## gaseous La(vinyl)3⁺, doublet, rearranged, cation of: trivinyllanthanum
ωB97X-D3(BJ) results
shortest La–C interatomic distance: 2.376 angstrom

## gaseous LaPhCl2⁺, doublet, rearranged, cation of: dichloro(phenyl)lanthanum
ωB97X-D3(BJ) results
shortest La–C interatomic distance: 2.942 angstrom
shortest La–Cl interatomic distance: 2.542 angstrom